Calculated properties

* Zr2TiGe2 in P4/mbm, (101) surface, 11.6 Å film: OFR2 density of states within about 0.2 eV of the Fermi energy 0.989 states/eV per atom